| Crystal | Space group | Functional | Result | experimental value |
|---|---|---|---|---|
| Ca1 H1 I1 S1 | P6₃mc | r2SCAN shifted to the HSE06 gap + SOC | ordinary refractive index at 589 nm 1.95; refractive index n in the crystallographic c direction at λ = 589 nm 1.94 | - |
| barium aluminum selenide BaAl₂Se₄ | P4/nbm | r2SCAN+rVV10 shifted to the HSE06 gap | ordinary refractive index at 589 nm 2.28; refractive index n in the crystallographic c direction at λ = 589 nm 2.36 | - |
| cesium potassium rhenium oxide CsKRe₂O₈ | R-3m | r2SCAN shifted to the HSE06 gap | ordinary refractive index at 589 nm 1.82; refractive index n in the crystallographic c direction at λ = 589 nm 1.81 | - |
| potassium sodium platinum oxide KNa₂PtO₂ | Pnnm | r2SCAN shifted to the HSE06 gap | refractive index n along [100] at λ = 589 nm 2.01; refractive index at 589 nm for light polarized along b 2.27; refractive index n in the crystallographic c direction at λ = 589 nm 1.93 | - |
| B1 Br2 H2 N1 | Cmc2₁ | r2SCAN+rVV10 shifted to the HSE06 gap | refractive index n along [100] at λ = 589 nm 1.86; refractive index at 589 nm for light polarized along b 1.72; refractive index n in the crystallographic c direction at λ = 589 nm 1.74 | - |
| strontium bismuth aluminum telluride Sr₂BiAlTe₅ | Cmc2₁ | r2SCAN shifted to the HSE06 gap + SOC | refractive index n along [100] at λ = 589 nm 3.19; refractive index at 589 nm for light polarized along b 3.73; refractive index n in the crystallographic c direction at λ = 589 nm 3.71 | - |
| magnesium cobalt fluoride MgCoF₅ | Immm | r2SCAN+U shifted to the HSE06 gap | refractive index n along [100] at λ = 589 nm 1.52; refractive index at 589 nm for light polarized along b 1.52; refractive index n in the crystallographic c direction at λ = 589 nm 1.56 | - |
| Ba2CuAsO | P21/m | r2SCAN+rVV10 shifted to the HSE06 gap | refractive index (589 nm, 32° from c) 3.23; n(589 nm) at 14° from the a axis 3.25; refractive index at 589 nm for light polarized along b 3.83 | - |
| cesium copper phosphide Cs₅CuP₂ | P6₃/mmc | r2SCAN+rVV10 shifted to the HSE06 gap | ordinary refractive index at 589 nm 2.72; refractive index n in the crystallographic c direction at λ = 589 nm 3.13 | - |
| Ag2 Cu1 O4 P1 | P1 | r2SCAN shifted to the HSE06 gap | n(589 nm) at 52° from the a axis 2.19; refractive index (589 nm, 18° from c) 2.28; n(589 nm) at 47° from the a axis 2.53 | - |
| silver fluoride AgF | P6₃/mmc | r2SCAN shifted to the HSE06 gap | ordinary refractive index at 589 nm 1.94; refractive index n in the crystallographic c direction at λ = 589 nm 1.88 | AgF (Fm-3m): refractive index 1.8 (at 589 nm); AgF (phase not stated): refractive index 1.73 (long-wavelength limit, n infinity) |
| TlCaCeBr6 | P-31c | r2SCAN+U shifted to the HSE06 gap | ordinary refractive index at 589 nm 1.74; refractive index n in the crystallographic c direction at λ = 589 nm 1.72 | - |
| Ag1 F2 O2 Ta1 | P2₁/m | r2SCAN shifted to the HSE06 gap | n(589 nm) at 40° from the a axis 1.76; refractive index at 589 nm for light polarized along b 1.87; refractive index (589 nm, 37° from c) 1.97 | - |
| calcium fluoride Ca₃F₇ | C2/m | r2SCAN shifted to the HSE06 gap | refractive index (589 nm, 27° from c) 1.48; refractive index at 589 nm for light polarized along b 1.50; n(589 nm) at 31° from the a axis 2.10 | - |
| F7 Sb1 Xe1 | P2₁/c | r2SCAN+rVV10 shifted to the HSE06 gap | refractive index (589 nm, 25° from c) 1.47; n(589 nm) at 32° from the a axis 1.53; refractive index at 589 nm for light polarized along b 1.68 | - |
| KCu2VSe4 | Ama2 | r2SCAN shifted to the HSE06 gap | refractive index n along [100] at λ = 589 nm 3.24; refractive index at 589 nm for light polarized along b 3.28; refractive index n in the crystallographic c direction at λ = 589 nm 3.33 | - |
| Ag2RhF5 | Cmcm | r2SCAN shifted to the HSE06 gap | refractive index n along [100] at λ = 589 nm 1.91; refractive index at 589 nm for light polarized along b 1.83; refractive index n in the crystallographic c direction at λ = 589 nm 1.79 | - |
| FePO4 | C2221 | r2SCAN+U shifted to the HSE06 gap | refractive index n along [100] at λ = 589 nm 1.68; refractive index at 589 nm for light polarized along b 1.68; refractive index n in the crystallographic c direction at λ = 589 nm 1.69 | FePO4 (heterosite, Pnma): refractive index 1.91 (at 589 nm, greatest principal value, natural mineral, may contain Mn); FePO4 (phase not stated): refractive index 1.75 (at 589 nm, middle principal value) |
| CsBaNbO4 | P21/m | r2SCAN+rVV10 shifted to the HSE06 gap | refractive index at 589 nm for light polarized along b 1.75; n(589 nm, E ⊥ ab) 1.76; refractive index n along [100] at λ = 589 nm 1.81 | - |
| ReNCl4 | I4 | r2SCAN+rVV10 shifted to the HSE06 gap | ordinary refractive index at 589 nm 4.54; refractive index n in the crystallographic c direction at λ = 589 nm 2.47 | - |
| gadolinium bismuth gold oxide GdBi₂AuO₆ | P2/m | r2SCAN shifted to the HSE06 gap | n(589 nm) at 34° from the a axis 2.34; refractive index at 589 nm for light polarized along b 2.51; refractive index (589 nm, 25° from c) 2.57 | - |
| AuScS2 | C2/m | r2SCAN shifted to the HSE06 gap | refractive index (589 nm, 9° from c) 2.68; refractive index at 589 nm for light polarized along b 3.08; 589 nm index of refraction with vibration direction approximately normal to (100) 3.26 | - |
| H1 I1 S1 Sr1 | P6₃mc | r2SCAN+rVV10 shifted to the HSE06 gap | ordinary refractive index at 589 nm 1.92; refractive index n in the crystallographic c direction at λ = 589 nm 1.91 | - |
| AgBiSe2 | R-3m | r2SCAN+rVV10 shifted to the HSE06 gap | ordinary refractive index at 589 nm 3.93; refractive index n in the crystallographic c direction at λ = 589 nm 3.55 | - |